clean tungsten (110) versus OH-terminated amorphous SiO2 (4.1 OH/nm²), initial uptake of HfCl4 after the inhibitor acetic acid (100 Pa; a layer with a one-molecule gap in each cell wherever it stays), 10 Pa precursor partial pressure / transition-state theory on r2SCAN+rVV10 (no better than guessing on published processes) (remark: this method missed its lab check on sticking probabilities; first steps on ideal surfaces, not a film's selectivity; one patch of a glass that a learned potential made; the limits are for a further step that takes 1 s or no time; the slab has a lower form; this approach missed its lab check on selectivity; uptake on SiO2 may be too low; uptake on W(110) may be too low) / lower bound on the orders of magnitude by which uptake is faster on W(110) than on SiO2 at 150 °C: -23.1 / lower bound on the orders of magnitude by which uptake is faster on W(110) than on SiO2 at 250 °C: -22.0 / upper limit of the common logarithm of the uptake rate on W(110) divided by that on SiO2, 150 °C: -13.7 / upper limit of the common logarithm of the uptake rate on W(110) divided by that on SiO2, 250 °C: -11.9